Computed values

Cr₂CoC (chromium cobalt carbide) in #62 by r²SCAN => largest spin moment within a sphere 2.11 μB, mean spin splitting in the top 1 eV of filled states 0.033 eV, mean spin splitting in the bottom 1 eV of empty states 0.049 eV, best other order less best altermagnet 66 meV per magnetic atom
Mn₂RuN (manganese ruthenium nitride) in #160 by r²SCAN => largest spin moment within a sphere 3.07 μB
CrNb₄S₈ (chromium niobium sulfide) in #194 by r²SCAN => largest spin moment within a sphere 2.69 μB, best other order less best altermagnet -92 meV per magnetic atom [experimental value: ordered moment 1.5 μB (for Cr, 4.2 K)]
Li2RaMnV2O8 in P-3 by r²SCAN+U => largest spin moment within a sphere 4.24 μB